{"compound": "InTaCl6", "space_group": "R-3m, rhombohedral", "method": "r2SCAN+rVV10", "magnitude of the Ta quadrupole coupling constant [MHz]": 83.3, "max. NQR freq. (Ta) [MHz]": 17.9, "Vzz(Cl) [×10²¹ V/m²]": 7.92, "EFG asymmetry parameter η at the Cl site": 0.46, "magnitude of the Cl quadrupole coupling constant [MHz]": 15.6, "max. NQR freq. (Cl) [MHz]": 8.09}
{"compound": "LaCuGeN", "space_group": "P4/nmm, tetragonal", "method": "r2SCAN", "magnitude of the Cu quadrupole coupling constant [MHz]": 7.31, "max. NQR freq. (Cu) [MHz]": 3.66, "Vzz(Ge) [×10²¹ V/m²]": 2.31, "EFG asymmetry parameter η at the Ge site": 0.00, "magnitude of the Ge quadrupole coupling constant [MHz]": 11.0, "max. NQR freq. (Ge) [MHz]": 1.83}
{"compound": "KGaSb4", "space_group": "Pnma, orthorhombic", "method": "r2SCAN+rVV10", "magnitude of the Ga quadrupole coupling constant [MHz]": 3.03, "max. NQR freq. (Ga) [MHz]": 1.52}
{"compound": "KHfON", "space_group": "Pca21", "method": "r2SCAN", "magnitude of the Hf quadrupole coupling constant [MHz]": 1073, "max. NQR freq. (Hf) [MHz]": 218, "Vzz(O) [×10²¹ V/m²]": -2.51, "EFG asymmetry parameter η at the O site": 0.27, "magnitude of the O quadrupole coupling constant [MHz]": 1.55, "max. NQR freq. (O) [MHz]": 0.460}
{"compound": "Cu2MgSiSe2S2", "space_group": "Fmm2", "method": "r2SCAN", "magnitude of the Mg quadrupole coupling constant [MHz]": 5.86, "max. NQR freq. (Mg) [MHz]": 1.69, "Vzz(Si) [×10²¹ V/m²]": -0.064, "EFG asymmetry parameter η at the Si site": 0.63, "Vzz(Se) [×10²¹ V/m²]": 25.0, "EFG asymmetry parameter η at the Se site": 0.10}
{"compound": "Y2Rh2Al", "space_group": "C2/c, monoclinic", "method": "r2SCAN", "magnitude of the Al quadrupole coupling constant [MHz]": 7.93, "max. NQR freq. (Al) [MHz]": 2.33}
{"compound": "InAs2Se6", "space_group": "C2/c, monoclinic", "method": "r2SCAN+rVV10", "magnitude of the As quadrupole coupling constant [MHz]": 110, "max. NQR freq. (As) [MHz]": 62.4}
{"compound": "Na2BaV2O7", "space_group": "R32", "method": "r2SCAN", "magnitude of the Ba quadrupole coupling constant [MHz]": 38.1, "max. NQR freq. (Ba) [MHz]": 19.1, "Vzz(V) [×10²¹ V/m²]": 3.03, "EFG asymmetry parameter η at the V site": 0.00, "magnitude of the V quadrupole coupling constant [MHz]": 3.81, "max. NQR freq. (V) [MHz]": 0.817}
{"compound": "Sc2Hf2N3", "space_group": "C2/m, monoclinic", "method": "r2SCAN", "magnitude of the Hf quadrupole coupling constant [MHz]": 803, "max. NQR freq. (Hf) [MHz]": 172}
{"compound": "VO(H2PO4)2", "space_group": "P4/ncc, tetragonal", "method": "r2SCAN+U", "magnitude of the H quadrupole coupling constant [MHz]": 0.255, "max. NQR freq. (H) [MHz]": 0.196, "Vzz(P) [×10²¹ V/m²]": -3.96, "EFG asymmetry parameter η at the P site": 0.50}
{"compound": "CsGd(SO4)2", "space_group": "P-3", "method": "r2SCAN", "magnitude of the Gd quadrupole coupling constant [MHz]": 130, "max. NQR freq. (Gd) [MHz]": 65.0, "Vzz(S) [×10²¹ V/m²]": -3.00, "EFG asymmetry parameter η at the S site": 0.00, "magnitude of the S quadrupole coupling constant [MHz]": 5.04, "max. NQR freq. (S) [MHz]": 2.52}
{"compound": "CsAlP2SeS6", "space_group": "C2, monoclinic", "method": "r2SCAN+rVV10", "magnitude of the Al quadrupole coupling constant [MHz]": 2.14, "max. NQR freq. (Al) [MHz]": 0.629, "Vzz(P) [×10²¹ V/m²]": 2.25, "EFG asymmetry parameter η at the P site": 0.27, "Vzz(Se) [×10²¹ V/m²]": -48.7, "EFG asymmetry parameter η at the Se site": 0.44}